First-principles data

formula & system & theory & Si–H distance to the leaving group [angstrom] \\
\hline
the intermediate in the aqueous oxidation of the Si-H bond of Si(SiH3)(OH)2-H (a cluster model of silicon) by peracetic acid with HF & 3 further explicit waters, etchant at 1 mol/L, its parts already together, multistep oxidation; at this point: adduct & B3LYP-D4/C-PCM & 1.478 \\